At the HSE06 level, the point defect H_{O} in ordered Hf₀.₅Zr₀.₅O₂ (P1̄, triclinic) (ordered alloy, Wyckoff 2i, site environment 1 Hf + 2 Zr + 1 O, d_avg = 2.20 Å) shows a nearest-neighbour H–Zr distance, charge state +1 of 2.13 Å, a displacement of H from the lattice site in charge state +1 of 0.05 Å, a nearest-neighbour H–Zr distance, charge state 0 of 2.10 Å, a displacement of H from the lattice site in charge state 0 of 0.11 Å, a nearest-neighbour H–Hf distance, charge state -1 of 2.01 Å and a displacement of H from the lattice site in charge state -1 of 0.56 Å.

According to DD-RSH-CAM, the point defect H_{O} in ZrO₂ (P4₂/nmc, tetragonal) (remark: this charge state isn't settled) has a nearest-neighbour H–Zr distance, charge state -3 of 1.92 Å and a displacement of H from the lattice site in charge state -3 of 1.20 Å.

At the r²SCAN level, the point defect H_{O} in ZrSiO₄ (I4₁/amd, tetragonal) (remark: this charge state isn't settled) shows a nearest-neighbour H–Zr distance, charge state -2 of 1.87 Å, a displacement of H from the lattice site in charge state -2 of 1.04 Å, a nearest-neighbour H–Si distance, charge state -3 of 1.78 Å and a displacement of H from the lattice site in charge state -3 of 1.06 Å.